Calculated properties

Crystal & Space group & Case & Theory & Remark & Substitutional energy [eV] \\
\hline
IrCuAl$_6$ & P4/mmm & manganese-on-copper substitution, 1 in 4 & DFT-HSE06 & doubtful & -0.30 \\